Simulation summary

According to r2SCAN, Cu2SiSe2Te [Imm2] has a harmonic mean of the directional hole effective masses of 0.225 m0. At the PBEsol level, Ba2TaNO3 [Cmcm] (remark: doubtful) shows a harmonic mean of the directional hole effective masses of 0.445 m0. At the LDA level, Mg4SSe2Te [C2/m] shows a harmonic mean of the directional hole effective masses of 0.486 m0. According to PBEsol, MgCdHgSe3 [P3m1] (remark: doubtful: the gap is so narrow that the bands may be inverted) has a harmonic mean of the directional hole effective masses of 0.079 m0. At the LDA level, MgHgO2 [R-3m] shows a harmonic mean of the directional hole effective masses of 1.262 m0, a Hill shear modulus of 31.06 GPa, a Hill Young's modulus E_H of 85.56 GPa, an elastic stiffness coefficient c11 of 160.6 GPa and an elastic stiffness coefficient c12 of 56.26 GPa. According to rVV10, Li2TeIBr5 [Cm] has a harmonic mean of the directional hole effective masses of 0.701 m0, a Hill shear modulus of 8.31 GPa, a Hill Young's modulus E_H of 21.41 GPa, a maximum zone-centre phonon frequency ω_max of the modelled cell of 261.6 1/cm, an alloy formation enthalpy from the P-31m parent compounds Li2TeI6 and Li2TeBr6 of 2.514 meV/atom and a Poisson's ratio from the Hill-averaged bulk and shear moduli of 0.288. At the PBEsol level, ZnIr2S4 [Fd-3m] shows a harmonic mean of the directional hole effective masses of 1.064 m0, a Hill shear modulus of 50.87 GPa, a Hill Young's modulus E_H of 133.8 GPa, an elastic stiffness coefficient c11 of 184.0 GPa and an elastic stiffness coefficient c12 of 88.63 GPa. According to r2SCAN, MgCd2Zn5Te8 [P3m1] (remark: doubtful: two programs disagree under PBEsol) has a harmonic mean of the directional hole effective masses of 0.346 m0. At the r2SCAN level, Mg4TeS3 [Cm] (remark: doubtful) shows a harmonic mean of the directional hole effective masses of 0.636 m0. At the MS-PBEl level, LiZnAsO4 [I-4] shows a harmonic mean of the directional hole effective masses of 3.418 m0. At the r2SCAN level, AlIn3O4 [Amm2] (remark: doubtful) shows a harmonic mean of the directional hole effective masses of 0.657 m0. According to PBEsol, Li2YBiTe4 [P2/m] has a harmonic mean of the directional hole effective masses of 0.257 m0, a Hill shear modulus of 20.82 GPa, a Hill Young's modulus E_H of 52.11 GPa, a Poisson's ratio from the Hill-averaged bulk and shear moduli of 0.251 and an aggregate compressional wave velocity V_P of 3.211 km s⁻¹. According to r2SCAN+D3(BJ)-ATM, Ca2Cd2AsS2Cl [Imm2] (remark: doubtful) has a harmonic mean of the directional hole effective masses of 1.089 m0. At the r2SCAN+rVV10+SOC level, Hf3Si4C7 [R3m] shows a harmonic mean of the directional hole effective masses of 1.537 m0. At the PBEsol level, CaPb4S5 [Immm] shows a harmonic mean of the directional hole effective masses of 0.202 m0, a Hill shear modulus of 32.82 GPa, a Hill Young's modulus E_H of 83.36 GPa, a Poisson's ratio from the Hill-averaged bulk and shear moduli of 0.270 and an aggregate compressional wave velocity V_P of 3.914 km s⁻¹. According to r2SCAN, Cd3BeS3Te [R3m] (remark: doubtful) has a harmonic mean of the directional hole effective masses of 0.490 m0. At the r2SCAN+D3(BJ) level, Ba3Sr3Se2Te4 [C2] shows a harmonic mean of the directional hole effective masses of 0.441 m0. According to r2SCAN, BaZnS2O8 [R-3] (remark: doubtful) has a harmonic mean of the directional hole effective masses of 3.091 m0. At the BLYP level, K3Ta2NbO9 [P-3m1] (remark: doubtful) shows a harmonic mean of the directional hole effective masses of 1.451 m0. According to vdW-DF-cx, KAuH2 [Immm] has a harmonic mean of the directional hole effective masses of 0.537 m0. At the rev-vdW-DF2 level, SrSn4Se5 [Immm] (remark: doubtful: the gap is so narrow that the bands may be inverted) shows a harmonic mean of the directional hole effective masses of 0.100 m0. At the r2SCAN+D3(BJ) level, CaMgSn2O6 [R3] (remark: doubtful) shows a harmonic mean of the directional hole effective masses of 3.070 m0. According to PBEsol, HfRhP [F-43m] has a harmonic mean of the directional hole effective masses of 0.319 m0, a Hill shear modulus of 59.37 GPa, a Hill Young's modulus E_H of 160.5 GPa, an elastic stiffness coefficient c11 of 234.4 GPa and an elastic stiffness coefficient c12 of 152.7 GPa. According to r2SCAN+D3(BJ)-ATM, BaSrSi8O18 [P312] has a harmonic mean of the directional hole effective masses of 2.026 m0. According to r2SCAN, ZnInAlSe4 [I-4] has a harmonic mean of the directional hole effective masses of 0.396 m0 and a maximum zone-centre phonon frequency ω_max of the modelled cell of 362.9 1/cm. At the r2SCAN+SOC level, Y3CuZrS7 [P63mc] (remark: doubtful) shows a harmonic mean of the directional hole effective masses of 1.332 m0. At the r2SCAN+D3(BJ) level, As4Se4IBr3 [Cm] shows a harmonic mean of the directional hole effective masses of 1.089 m0, a maximum zone-centre phonon frequency ω_max of the modelled cell of 257.5 1/cm and an alloy formation enthalpy from the P21/m parent compounds AsSeBr and AsSeI of 1.144 meV/atom. According to LDA, CsRbGe2F6 [Pm] (remark: doubtful) has a harmonic mean of the directional hole effective masses of 1.310 m0. According to r2SCAN, Cu5AuAs2 [I4/mmm] (remark: doubtful) has a harmonic mean of the directional hole effective masses of 0.610 m0. According to WC, BeCdSSe [Pmc2_1] has a harmonic mean of the directional hole effective masses of 0.413 m0. According to PBEsol, Na2HgSnCl6 [R3] has a harmonic mean of the directional hole effective masses of 1.141 m0, a Hill shear modulus of 7.49 GPa, a Hill Young's modulus E_H of 20.61 GPa, an elastic stiffness coefficient c11 of 37.67 GPa and an elastic stiffness coefficient c12 of 23.12 GPa. At the LDA level, Pb4S3Se [Pmmn] shows a harmonic mean of the directional hole effective masses of 0.429 m0.